B12Ge2C [Cm, monoclinic] / GGA-PBEsol (remark: doubtful) / hole effective mass m_h* harmonically averaged over directions 0.813 m_0
calcite-type iron carbonate, N-on-O substitution (N_O), 16.7% N / GGA-PBEsol / lattice parameter along the a axis 4.643 Å / c 14.80 Å / mean shortest interatomic distance from the doping site 1.303 Å / relative change in volume per atom -1.201 %
WC-type tantalum nitride(11-20) slab, 7.4 Å film / GGA-PBE / work function 4.4 eV [expt.: TaN (phase not stated): work function = 4.3 eV (film, approximate, gate metal)]
ordered Sn0.25Si0.75C(11-20) slab [P3m1, trigonal], 6.4 Å film / PET-OMAD-S (machine-learned potential) / surface energy per unit area 2.1 J/m2